Calculated properties

amorphous In-Ga-Zn oxide (In:Ga:Zn = 10:1:1), O atom (bonded to 3 In and 1 Ga at 1.93 to 2.50 Å), defect-free, quenched sample 3 | LAK on r2SCAN geometries (remark: such values missed their lab check; a learned potential made the glass) | ¹⁷O C_Q 3.39 MHz
PhSH adsorbed on Si(100)-(2×1), with one OH and one H on each dimer, and every OH on the same side of the row, molecularly adsorbed at 0.85 per nm² | RPBE-D3//r2SCAN+rVV10 (remark: not checked against measurements) | E<sub>slab</sub>+ads − E<sub>slab</sub> − E<sub>ads</sub>,free -0.62 eV
adsorbate-free Ir(111), surface Ir atom (bonded to 9 Ir, and to C of the adsorbate; 0.1 Å above the adsorbate-free surface's top heavy atom) beside reacted ZnEt2 (split into C2H5Zn (on Ir) and C2H5 (on Ir)), coverage = 0.98/nm2 | r2SCAN ΔSCF on r2SCAN+rVV10 geometries (remark: its lab check passed, but had no case like this; other products may be lower) | Ir 4f7/2 core-level binding energy (CLBE, Fermi-level reference, aligned to one measured peak) 60.48 eV | Ir 4f7/2 binding energy shift relative to the substrate peak -0.33 eV | initial-state Ir 4f7/2 chemical shift referenced to the substrate signal -0.45 eV | final-state (screening) contribution to the Ir 4f7/2 binding energy shift from the substrate line 0.12 eV
180-degree domain wall lying in the (110) plane of tetragonal BaTiO<sub>3</sub>, with a and b clamped to SrTiO3 | r2SCAN+rVV10 | mean Ba bond length inside a domain 2.825 angstrom | mean Ti bond length inside a domain 2.001 angstrom | average barium bond length at the domain wall 2.824 angstrom | average titanium bond length at the domain wall 2.000 angstrom | mean barium bond length at the transition state of the moving domain wall 2.823 angstrom | mean titanium bond length at the transition state of the moving domain wall 1.998 angstrom
(010)-oriented 180° domain boundary in polar orthorhombic ZrO<sub>2</sub>, space group Pca2_1, with the tetragonal pattern reversed and the polar layers in register, which is locally Pbca, strained across the polar axis by 0% along a and -1.5% along b | r2SCAN+rVV10 (remark: not checked against measurements) | calculated energy gap (of a single domain, on the supercell's k-mesh) 4.4 eV | calculated energy gap (with the walls, on the supercell's k-mesh) 4.3 eV | VBM shift relative to a single domain 0.00 eV | ΔE<sub>CBM</sub> (vs. single domain) -0.05 eV
hydrogen-covered Si<sub>0.75</sub>Ge<sub>0.25</sub> (001) surface with 2×1 periodicity, apart from the reaction site, with in-plane lattice constrained to silicon (ε = −1.0%), reaction SiH2Cl2(g) → SiH2Cl* + Cl* (dissociative adsorption; SiH2Cl goes to the Ge atom and Cl to the Si atom) at the two atoms of one dimer (bare Si and bare Ge), 2.36 nm² supercell | transition-state theory on rev-vdW-DF2//r2SCAN+rVV10 (remark: r2SCAN+rVV10 missed its lab check on barriers; a barrierless path may exist; one random arrangement of the alloy) | base-10 logarithm of the per-site rate (s⁻¹, per free site) of barrier crossing from the gas at 1 Torr and 400 °C 1.8 | base-10 logarithm of the per-site rate (s⁻¹, per free site) of barrier crossing from the gas at 1 Torr and 600 °C 1.7 | base-10 logarithm of the per-site rate (s⁻¹, per free site) of barrier crossing from the gas at 1 Torr and 800 °C 1.7 | base-10 logarithm of the per-site rate (s⁻¹, per free site) of barrier crossing from the gas at 1 Torr and 1000 °C 1.7 | common logarithm of the rate constant in s⁻¹ for the adsorbed reactant to cross the barrier at 400 °C 10.2 | common logarithm of the rate constant in s⁻¹ for the adsorbed reactant to cross the barrier at 600 °C 10.6
alpha-quartz silica, fluorine in an interstitial position complexed with nitrogen substituting for oxygen (F<sub>i</sub>–N<sub>O</sub>), charge +1, spin 1/2, about C1 symmetry, nucleus: O with 2 Si at 1.58 to 1.64 Å, 2.68 Å from the atom with the most spin | PBEsol on HSE06 geometries | isotropic hyperfine interaction with the oxygen-17 nucleus -1.43 MHz | A<sub>dip</sub>(¹⁷O) (A∥ = A<sub>iso</sub> + 2A_dip) -5.71 MHz | ¹⁷O quadrupole coupling constant -5.15 MHz | atomic spin population (Voronoi partitioning) 0.032 electrons
α-alumina in R-3c, rhombohedral, oxygen vacancy complexed with fluorine substituting for oxygen (V<sub>O</sub>–F<sub>O</sub>), charge 0, spin 1/2, about C1 symmetry, nucleus: Al with 4 O at 1.84 to 1.97 Å and 1 F at 2.07 Å, 2.62 Å from the atom with the most spin | DD-PBE0 on HSE06 geometries (remark: the isotropic part lacks core polarization) | ²⁷Al isotropic hyperfine coupling constant 714 MHz | ²⁷Al anisotropic hyperfine constant b (A∥ = a + 2b) 25.4 MHz
t-phase HfO<sub>2</sub> (P42/nmc) doped with 6.25% Gd (cation-site basis) and 3.12% F (anion-site basis), no applied stress, one SQS realization with cell contents Hf<sub>30</sub>Gd<sub>2</sub>O<sub>62</sub>F<sub>2</sub> | r2SCAN+rVV10 (remark: the tetragonal cell is distorted, and is tetragonal only on average) | mean Z* of Gd 4.01 e | mean Z* of Hf 5.21 e | mean Z* of O -2.60 e | mean Z* of F -1.57 e
POF<sub>3</sub>(ads) on Rh(111) | detailed balance with unit sticking on optB88-vdW//rev-vdW-DF2 (remark: the same calculation in rev-vdW-DF2 missed its lab check on binding energies; some starts fell apart, so it may be short-lived) | log10 of the rate constant for desorption in s⁻¹ at 200 °C 11.7 | log10 of the rate constant for desorption in s⁻¹ at 300 °C 12.5 | log10 of the rate constant for desorption in s⁻¹ at 400 °C 13.1
a-InGaZnO (In:Ga:Zn = 3:1:2), In atom (neighbours O at 2.08, 2.09, 2.12, 2.19 and 2.33 Å; nearest metal Ga at 3.15 Å; 2.22 Å from the defect) at an O vacancy (charge +1; the missing O was bonded to 4 In; nearest metals In at 1.9 Å, In at 2.2 Å, In at 2.3 Å, In at 2.4 Å and Ga at 3.4 Å) | HSE06 on r2SCAN geometries (remark: not checked against measurements; a learned potential made the glass; it may ionize in a larger cell; this method's Ga and In couplings were 30 to 70% too small in two measured radicals; the isotropic part lacks core polarization) | isotropic ¹¹⁵In HFCC 113 MHz | principal ¹¹⁵In hyperfine coupling constant of least magnitude 106 MHz | principal value of A(¹¹⁵In) with the second-largest magnitude 109 MHz | ¹¹⁵In A-tensor principal value (largest by absolute value) 124 MHz
the gas-phase dissociative ionization e⁻ + MoO2(OMe)2 → MoO2(OMe)⁺ + OCH3 + 2 e⁻ | CCSD(T)//ωB97X-D3(BJ) (remark: not checked against measurements; some of this molecule's thresholds have a large triples correction) | 0 K thermochemical threshold energy 12.74 eV